Simulation summary

Within rev-vdW-DF2, CH3CHCHC(CH3)O* → CH3CCHC(CH3)O* + H* on Al/Ru-terminated RuAl(110) (remark: this method missed its lab check) is found to have an activation energy from the adsorbed reactant of 0.58 eV and a transition-state energy referenced to the vapor-phase reactant of -1.87 eV. Within r2SCAN+rVV10, a short-circuited Al(110)/ZrO2(001)/Al(110) capacitor with a polar Pca2_1 film (8 cation planes thick, fcc Al strained to fit the film, abrupt single-domain model, polarization counted from cubic fluorite, polarized from bottom to top, with one O moved from the film's outermost layer into the electrode at the top interface, one per 80 Å², neutral cell) (remark: not checked against measurements; the electrode is strained by up to 6.5%; an electrode reconstructed) is found to have a shortest vacancy–Zr distance after geometry optimization of 1.85 angstrom, a shortest vacancy–O distance after geometry optimization of 2.48 angstrom, a shortest vacancy–Al distance after geometry optimization of 1.65 angstrom, a distance from the moved O to the nearest O (after relaxation) of 2.67 Å and an optimized distance between the moved O and the nearest Al atom of 1.76 angstrom.